Computed values

Formula  Space group  System  Functional  Result
AlBN2  P-4m2  +1.5% biaxial strain in the (110) plane  TM  strain energy per atom 4.784 meV/atom; average of the two in-plane principal stresses (tension taken as positive) 6.446 GPa
KCe2FeO6  R-3  -  CHGNet 0.3.0+D3(BJ) (machine-learned potential)  C44 18.95 GPa; Poisson's ratio (Voigt–Reuss–Hill average) 0.297; polycrystalline P-wave velocity 4.512 km s⁻¹; speed of sound (shear waves, polycrystal) 2.423 km s⁻¹; Debye temperature (elastic) 323.0 K